Q: What does B2GP-PLYP-D3(BJ)//ωB97X-D3(BJ) give for the gas-phase dissociative electron attachment e⁻ + Zr(NH2)2(NMe2) → Zr(NH2)(NMe2)⁻ + NH2 (remark: not checked against measurements; spin-contaminated)?
A: The thermodynamic threshold energy at 0 K is 4.11 eV.

Q: What does PBE0-D3(BJ)//ωB97X-D3(BJ) give for the gas-phase dissociative electron attachment e⁻ + ZnMe(NMe2) → ZnMe⁻ + NMe2 (remark: not checked against measurements)?
A: The thermodynamic threshold energy at 0 K is 2.05 eV.

Q: What does B2GP-PLYP-D3(BJ)//ωB97X-D3(BJ) give for the gas-phase dissociative electron attachment e⁻ + SiF(NMe2)3 → Si(NMe2)3 + F⁻ (remark: not checked against measurements)?
A: The thermodynamic threshold energy at 0 K is 3.61 eV.

Task: estimate the r2SCAN-D4//ωB97X-D3(BJ) result for H⁻ production by DEA to gas-phase CHCl₃ with CCl₃ as the neutral fragment (remark: not checked against measurements).
Answer: thermodynamic threshold energy at 0 K 3.00 eV

Task: estimate the r2SCAN-D4//ωB97X-D3(BJ) result for the gas-phase EI fragmentation pathway SiH₂(NSi₂H₆) + e⁻ → [SiH₂]⁺ + NSi₂H₆ + 2e⁻ (remark: not checked against measurements).
Answer: thermodynamic threshold energy at 0 K 12.70 eV

Q: What does PBE0-D3(BJ)//ωB97X-D3(BJ) give for the electron-induced cleavage of a free Ir(CO)₄ molecule into neutral Ir(CO)₃, the CO⁺ fragment ion and 2 outgoing electrons (remark: not checked against measurements)?
A: The thermodynamic threshold energy at 0 K is 15.55 eV.

Q: What does PBE0-D3(BJ)//ωB97X-D3(BJ) give for the gas-phase dissociative ionization e⁻ + SiMe3(NCO) → SiMe3 + NCO⁺ + 2 e⁻ (remark: not checked against measurements)?
A: The thermodynamic threshold energy at 0 K is 16.96 eV.

Task: estimate the ωB97M-V//ωB97X-D3(BJ) result for the gas-phase dissociative ionization e⁻ + PMe2(OtBu) → PMe2⁺ + OtBu + 2 e⁻ (remark: not checked against measurements).
Answer: thermodynamic threshold energy at 0 K 11.47 eV

Task: estimate the ωB97M-V//ωB97X-D3(BJ) result for the gas-phase ion-pair formation e⁻ + AlMe2(SMe) → AlMe(SMe)⁺ + CH3⁻ + e⁻ (remark: not checked against measurements).
Answer: thermodynamic threshold energy at 0 K 9.91 eV

Task: estimate the PBE0-D3(BJ)//ωB97X-D3(BJ) result for the reaction SiCl₂(CO)(g) + e⁻ → SiCl₂⁻(g) + CO⁺(g) + e⁻ (remark: not checked against measurements).
Answer: thermodynamic threshold energy at 0 K 12.79 eV

Q: What does ωB97M-V//ωB97X-D3(BJ) give for the gas-phase dissociative electron attachment e⁻ + Ni(PF3) → Ni + PF3⁻ (remark: not checked against measurements; unsure, as CCSD(T) disagrees; the double hybrid and the other functionals disagree)?
A: The thermodynamic threshold energy at 0 K is 1.50 eV.

Q: What does CCSD(T)//ωB97X-D3(BJ) give for the gas-phase DEA pathway from GaF₃(C₂H₄) to F plus a GaF₂(C₂H₄)⁻ ion consisting of weakly bound subunits (remark: not checked against measurements)?
A: The thermodynamic threshold energy at 0 K is 2.78 eV.

Q: What does CCSD(T)//ωB97X-D3(BJ) give for electron-impact polar dissociation of IrO gas to O⁻ + Ir⁺ (remark: not checked against measurements; some of this molecule's thresholds have a large triples correction; a ground state's spin is unsure)?
A: The thermodynamic threshold energy at 0 K is 11.91 eV.

Task: estimate the r2SCAN-D4//ωB97X-D3(BJ) result for the gas-phase dissociative ionization e⁻ + Hf(OiPr)4 → Hf(OiPr)3⁺ + OiPr + 2 e⁻ (remark: not checked against measurements).
Answer: thermodynamic threshold energy at 0 K 10.66 eV

Task: estimate the r2SCAN-D4//ωB97X-D3(BJ) result for the appearance of Cl⁺ from gaseous AlCl(PH₃) under electron impact (co-products: Al(PH₃) + 2 e⁻) (remark: not checked against measurements).
Answer: thermodynamic threshold energy at 0 K 17.84 eV

Task: estimate the PBE0-D3(BJ)//ωB97X-D3(BJ) result for NH₂⁻ formation from gaseous NbO(NH₂)₂ by electron-induced ion-pair dissociation, leaving NbO(NH₂)⁺ (remark: not checked against measurements).
Answer: thermodynamic threshold energy at 0 K 10.75 eV

Q: What does B2GP-PLYP-D3(BJ)//ωB97X-D3(BJ) give for the gas-phase dissociative ionization e⁻ + Si(nPr)(OMe)3 → Si(OMe)3⁺ + nPr + 2 e⁻ (remark: not checked against measurements)?
A: The thermodynamic threshold energy at 0 K is 9.90 eV.

Task: estimate the PBE0-D3(BJ)//ωB97X-D3(BJ) result for the appearance of O⁺ from gaseous SeOF₄ under electron impact (co-products: SeF₄ + 2 e⁻) (remark: not checked against measurements).
Answer: thermodynamic threshold energy at 0 K 15.62 eV

Task: estimate the r2SCAN-D4//ωB97X-D3(BJ) result for the gas-phase ion-pair formation e⁻ + SnCl3(dmae) → SnCl2(dmae)⁺ + Cl⁻ + e⁻ (dmae: 2-dimethylaminoethoxo) (remark: not checked against measurements).
Answer: thermodynamic threshold energy at 0 K 6.56 eV

Task: estimate the B2GP-PLYP-D3(BJ)//ωB97X-D3(BJ) result for the gas-phase dissociative electron attachment e⁻ + ZrCp(OH)3 → Zr(OH)3⁻ + Cp (remark: not checked against measurements).
Answer: thermodynamic threshold energy at 0 K 3.78 eV

Q: What does ωB97M-V//ωB97X-D3(BJ) give for the gas-phase dissociative ionization e⁻ + GaCl2(NMe2) → GaCl(NMe2)⁺ + Cl + 2 e⁻ (remark: not checked against measurements)?
A: The thermodynamic threshold energy at 0 K is 11.58 eV.

Q: What does B2GP-PLYP-D3(BJ)//ωB97X-D3(BJ) give for the electron-induced cleavage of a free AlF(NH₂) molecule into neutral AlF, the NH₂⁺ fragment ion and 2 outgoing electrons (remark: not checked against measurements)?
A: The thermodynamic threshold energy at 0 K is 13.46 eV.

Task: estimate the B2GP-PLYP-D3(BJ)//ωB97X-D3(BJ) result for the gas-phase dissociative electron attachment e⁻ + GeF2Br → GeF2⁻ + Br (remark: not checked against measurements).
Answer: thermodynamic threshold energy at 0 K 0.36 eV

Q: What does PBE0-D3(BJ)//ωB97X-D3(BJ) give for the gas-phase EI fragmentation pathway Mo(PF₃)₅ + e⁻ → [Mo(PF₃)₄]⁺ + PF₃ + 2e⁻ (remark: not checked against measurements)?
A: The thermodynamic threshold energy at 0 K is 9.94 eV.

Task: estimate the B2GP-PLYP-D3(BJ)//ωB97X-D3(BJ) result for the gas-phase dissociative electron attachment e⁻ + PH2(NHtBu) → PH2 + NHtBu⁻ (remark: not checked against measurements).
Answer: thermodynamic threshold energy at 0 K 2.29 eV

Q: What does ωB97M-V//ωB97X-D3(BJ) give for the gas-phase dissociative electron attachment e⁻ + BHFCl → BFCl + H⁻ (remark: not checked against measurements)?
A: The thermodynamic threshold energy at 0 K is 3.81 eV.

Q: What does r2SCAN-D4//ωB97X-D3(BJ) give for the gas-phase dissociative electron attachment e⁻ + Hf(NMe2)3(NEtMe) → Hf(NMe2)2(NEtMe) + NMe2⁻ (remark: not checked against measurements)?
A: The thermodynamic threshold energy at 0 K is 3.47 eV.

Task: estimate the r2SCAN-D4//ωB97X-D3(BJ) result for dissociative ionization of gaseous AsH(CF₃) by electron impact to give rearranged As(CF₃)⁺, neutral H and 2 outgoing electrons (remark: not checked against measurements).
Answer: thermodynamic threshold energy at 0 K 11.45 eV

Task: estimate the B2GP-PLYP-D3(BJ)//ωB97X-D3(BJ) result for the gas-phase ion-pair formation e⁻ + CF3COOH → CF3CO⁺ + OH⁻ + e⁻ (parent molecule: trifluoroacetic acid) (remark: not checked against measurements).
Answer: thermodynamic threshold energy at 0 K 11.44 eV

Q: What does PBE0-D3(BJ)//ωB97X-D3(BJ) give for the gas-phase dissociative electron attachment e⁻ + Si(CH2Ph)Cl3 → Si(CH2Ph)Cl2⁻ + Cl (remark: not checked against measurements)?
A: The thermodynamic threshold energy at 0 K is 2.37 eV.

Q: What does r2SCAN-D4//ωB97X-D3(BJ) give for the gas-phase ion-pair formation e⁻ + Ir(iPr-amd)(CO) → Ir(CO)⁻ + iPr-amd⁺ (rearranged) + e⁻ (iPr-amd: N,N'-diisopropylacetamidinato) (remark: not checked against measurements)?
A: The thermodynamic threshold energy at 0 K is 8.06 eV.

Task: estimate the ωB97M-V//ωB97X-D3(BJ) result for the gas-phase dissociative electron attachment e⁻ + As(vinyl) → As⁻ + C2H3 (remark: not checked against measurements).
Answer: thermodynamic threshold energy at 0 K 2.08 eV